DFT results

gaseous InMe(vinyl), name: methyl(vinyl)indium | binary-encounter-Bethe (BEB) theory on Hartree-Fock orbitals with an ωB97M-V threshold (remark: not checked against measurements) | total electron-impact ionization cross section at 8 eV 0.212 Å² | total electron-impact ionization cross section at 10 eV 0.656 Å² | total electron-impact ionization cross section at 12 eV 1.51 Å² | total electron-impact ionization cross section at 15 eV 2.90 Å² | total electron-impact ionization cross section at 20 eV 5.53 Å² | total electron-impact ionization cross section at 30 eV 9.03 Å²
gaseous NbO, name: niobium monoxide | binary-encounter-Bethe (BEB) theory on Hartree-Fock orbitals with an ωB97M-V threshold (remark: not checked against measurements; Hartree-Fock's electronic state may differ from DFT's) | total electron-impact ionization cross section at 8 eV 0.270 Å² | total electron-impact ionization cross section at 10 eV 0.863 Å² | total electron-impact ionization cross section at 12 eV 1.53 Å² | total electron-impact ionization cross section at 15 eV 2.57 Å² | total electron-impact ionization cross section at 20 eV 4.08 Å² | total electron-impact ionization cross section at 30 eV 5.69 Å²
gaseous Zr(NH2)(NMe2)2, name: amidobis(dimethylamido)zirconium | binary-encounter-Bethe (BEB) theory on Hartree-Fock orbitals with an ωB97M-V threshold (remark: not checked against measurements; Hartree-Fock's electronic state may differ from DFT's) | total electron-impact ionization cross section at 8 eV 0.843 Å² | total electron-impact ionization cross section at 10 eV 1.58 Å² | total electron-impact ionization cross section at 12 eV 2.74 Å² | total electron-impact ionization cross section at 15 eV 4.89 Å² | total electron-impact ionization cross section at 20 eV 9.56 Å² | total electron-impact ionization cross section at 30 eV 16.4 Å²
gaseous Al(iPr)Cl, name: chloro(isopropyl)aluminium | binary-encounter-Bethe (BEB) theory on Hartree-Fock orbitals with an ωB97M-V threshold (remark: not checked against measurements) | total electron-impact ionization cross section at 8 eV 0.117 Å² | total electron-impact ionization cross section at 10 eV 0.511 Å² | total electron-impact ionization cross section at 12 eV 0.998 Å² | total electron-impact ionization cross section at 15 eV 2.54 Å² | total electron-impact ionization cross section at 20 eV 5.98 Å² | total electron-impact ionization cross section at 30 eV 10.6 Å²
gaseous SnMe2(NH2), name: amidodimethyltin | binary-encounter-Bethe (BEB) theory on Hartree-Fock orbitals with an ωB97M-V threshold (remark: not checked against measurements) | total electron-impact ionization cross section at 8 eV 0.177 Å² | total electron-impact ionization cross section at 10 eV 0.568 Å² | total electron-impact ionization cross section at 12 eV 1.23 Å² | total electron-impact ionization cross section at 15 eV 2.52 Å² | total electron-impact ionization cross section at 20 eV 5.49 Å² | total electron-impact ionization cross section at 30 eV 9.43 Å²
gaseous WMe, name: methyltungsten | binary-encounter-Bethe (BEB) theory on Hartree-Fock orbitals with an ωB97M-V threshold (remark: not checked against measurements; Hartree-Fock's electronic state may differ from DFT's) | total electron-impact ionization cross section at 8 eV 0.111 Å² | total electron-impact ionization cross section at 10 eV 0.777 Å² | total electron-impact ionization cross section at 12 eV 1.84 Å² | total electron-impact ionization cross section at 15 eV 3.40 Å² | total electron-impact ionization cross section at 20 eV 5.71 Å² | total electron-impact ionization cross section at 30 eV 8.27 Å²
gaseous FeCp(SiH3)(CO), name: carbonyl(cyclopentadienyl)(silyl)iron | binary-encounter-Bethe (BEB) theory on Hartree-Fock orbitals with an ωB97M-V threshold (remark: not checked against measurements; Hartree-Fock's electronic state may differ from DFT's) | total electron-impact ionization cross section at 8 eV 0.0358 Å² | total electron-impact ionization cross section at 10 eV 0.603 Å² | total electron-impact ionization cross section at 12 eV 1.57 Å² | total electron-impact ionization cross section at 15 eV 3.40 Å² | total electron-impact ionization cross section at 20 eV 7.06 Å² | total electron-impact ionization cross section at 30 eV 13.1 Å²
gaseous Zr(SH)3, name: tris(sulfanyl)zirconium | binary-encounter-Bethe (BEB) theory on Hartree-Fock orbitals with an ωB97M-V threshold (remark: not checked against measurements; Hartree-Fock's electronic state may differ from DFT's) | total electron-impact ionization cross section at 8 eV 0.0888 Å² | total electron-impact ionization cross section at 10 eV 0.379 Å² | total electron-impact ionization cross section at 12 eV 1.35 Å² | total electron-impact ionization cross section at 15 eV 3.95 Å² | total electron-impact ionization cross section at 20 eV 8.15 Å² | total electron-impact ionization cross section at 30 eV 12.9 Å²
gaseous AlH(OtBu), name: (tert-butoxo)hydridoaluminium | binary-encounter-Bethe (BEB) theory on Hartree-Fock orbitals with an ωB97M-V threshold (remark: not checked against measurements) | total electron-impact ionization cross section at 8 eV 0.145 Å² | total electron-impact ionization cross section at 10 eV 0.575 Å² | total electron-impact ionization cross section at 12 eV 0.961 Å² | total electron-impact ionization cross section at 15 eV 2.25 Å² | total electron-impact ionization cross section at 20 eV 5.60 Å² | total electron-impact ionization cross section at 30 eV 10.5 Å²
gaseous HfH2F, name: fluorodihydridohafnium | binary-encounter-Bethe (BEB) theory on Hartree-Fock orbitals with an ωB97M-V threshold (remark: not checked against measurements; Hartree-Fock's electronic state may differ from DFT's; a structure keeps a stray imaginary mode) | total electron-impact ionization cross section at 8 eV 0.00708 Å² | total electron-impact ionization cross section at 10 eV 0.269 Å² | total electron-impact ionization cross section at 12 eV 0.623 Å² | total electron-impact ionization cross section at 15 eV 1.61 Å² | total electron-impact ionization cross section at 20 eV 3.05 Å² | total electron-impact ionization cross section at 30 eV 4.89 Å²
gaseous Sb(OMe), name: methoxoantimony | binary-encounter-Bethe (BEB) theory on Hartree-Fock orbitals with an ωB97M-V threshold (remark: not checked against measurements) | total electron-impact ionization cross section at 8 eV 0.0207 Å² | total electron-impact ionization cross section at 10 eV 0.542 Å² | total electron-impact ionization cross section at 12 eV 1.16 Å² | total electron-impact ionization cross section at 15 eV 2.28 Å² | total electron-impact ionization cross section at 20 eV 4.13 Å² | total electron-impact ionization cross section at 30 eV 6.72 Å²
gaseous Zn(SiMe3), name: (trimethylsilyl)zinc | binary-encounter-Bethe (BEB) theory on Hartree-Fock orbitals with an ωB97M-V threshold (remark: not checked against measurements) | total electron-impact ionization cross section at 8 eV 0.580 Å² | total electron-impact ionization cross section at 10 eV 1.27 Å² | total electron-impact ionization cross section at 12 eV 2.13 Å² | total electron-impact ionization cross section at 15 eV 3.77 Å² | total electron-impact ionization cross section at 20 eV 7.35 Å² | total electron-impact ionization cross section at 30 eV 12.1 Å²
gaseous LuI, name: lutetium monoiodide | binary-encounter-Bethe (BEB) theory on Hartree-Fock orbitals with an ωB97M-V threshold (remark: not checked against measurements; Hartree-Fock's electronic state may differ from DFT's) | total electron-impact ionization cross section at 8 eV 0.376 Å² | total electron-impact ionization cross section at 10 eV 1.20 Å² | total electron-impact ionization cross section at 12 eV 2.70 Å² | total electron-impact ionization cross section at 15 eV 4.89 Å² | total electron-impact ionization cross section at 20 eV 7.34 Å² | total electron-impact ionization cross section at 30 eV 9.64 Å²
gaseous Mo(EtCp)(CO)2(NO), name: dicarbonyl(ethylcyclopentadienyl)(nitrosyl)molybdenum | binary-encounter-Bethe (BEB) theory on Hartree-Fock orbitals with an ωB97M-V threshold (remark: not checked against measurements; its ionization threshold is unsure; Hartree-Fock's electronic state may differ from DFT's) | total electron-impact ionization cross section at 8 eV 0.140 Å² | total electron-impact ionization cross section at 10 eV 1.10 Å² | total electron-impact ionization cross section at 12 eV 2.54 Å² | total electron-impact ionization cross section at 15 eV 4.68 Å² | total electron-impact ionization cross section at 20 eV 9.53 Å² | total electron-impact ionization cross section at 30 eV 18.1 Å²
gaseous ZrBr2, name: zirconium dibromide | binary-encounter-Bethe (BEB) theory on Hartree-Fock orbitals with an ωB97M-V threshold (remark: not checked against measurements; its ionization threshold is unsure; Hartree-Fock's electronic state may differ from DFT's) | total electron-impact ionization cross section at 8 eV 0.107 Å² | total electron-impact ionization cross section at 10 eV 0.477 Å² | total electron-impact ionization cross section at 12 eV 1.15 Å² | total electron-impact ionization cross section at 15 eV 3.66 Å² | total electron-impact ionization cross section at 20 eV 7.05 Å² | total electron-impact ionization cross section at 30 eV 10.6 Å²
gaseous In(tBu)2, name: bis(tert-butyl)indium | binary-encounter-Bethe (BEB) theory on Hartree-Fock orbitals with an ωB97M-V threshold (remark: not checked against measurements) | total electron-impact ionization cross section at 8 eV 0.464 Å² | total electron-impact ionization cross section at 10 eV 1.26 Å² | total electron-impact ionization cross section at 12 eV 2.10 Å² | total electron-impact ionization cross section at 15 eV 4.29 Å² | total electron-impact ionization cross section at 20 eV 9.79 Å² | total electron-impact ionization cross section at 30 eV 17.9 Å²